Computed values

[DFT (PBE)] Cs₆O₂ICl in P6̄m2, (112̄0) surface, thickness t = 16.2 Å: average nearest-neighbor distance = 3.007 angstrom, slab thickness between the outermost nuclei = 15.74 angstrom, minimum atomic pair distance r_min = 2.743 angstrom
[PBE+D3(BJ)] BiAs3SeTe5 in Cm: mass density = 6.809 g cm⁻³, average nearest-neighbor distance = 2.783 angstrom, unit-cell edge length a = 19.58 angstrom, b lattice parameter = 4.089 angstrom, c-axis lattice parameter = 7.064 angstrom, conventional unit-cell parameter β = 97.14 degrees
[DFT-LDA] NbZrHfS₆ in Cm (remark: doubtful): mean density of states in a window of roughly ±0.4 eV centred on EF = 0.319 states/eV per atom
[DFT (PBEsol)] CuCa₂O₃ in Immm, (010) surface, thickness t = 3.8 Å: mean density of states in a window of roughly ±0.2 eV centred on EF = 0.589 states/eV per atom
[r2SCAN meta-GGA] PbBr₂, sheet: CBM depth below vacuum = 4.19 eV
[DFT (PBE)] Ir2RhCo9 in P-62m: net magnetization = 1.36 μ_B/atom
[DFT (PBE)] TaHf₂S₅Se in P3m1, point defect Va_S⁰ (site 5 of 5), vs. pure elements, 36 atoms/cell (remark: doubtful: it includes the strain energy of another functional's geometry): defect formation energy = 2.97 eV
[MS2] TaNO in C2/m, (100) surface, 18.6 Å film (remark: doubtful: it includes the strain energy of another functional's geometry): surface energy = 1.02 J/m²
[PET-OMat-S+D3(BJ) (machine-learned potential)] ordered Al₀.₇₅Ga₀.₂₅Te, sheet: mixing energy relative to isostructural AlTe and GaTe sheets = -10.52 meV per atom
[DFT (PBEsol)] Y3Ru in Pnma: volume = 25.6 Å³ per atom
[r2SCAN meta-GGA] SnSi3 in R-3m, In substituting for Sn, 1 in 8: mean density of states in a window of roughly ±0.4 eV centred on EF = 0.079 states/eV per atom
[DFT (PBE)] ZnSiN2 in R3m, (11-20) surface, 7.6 Å film: calculated bandgap = 1.19 eV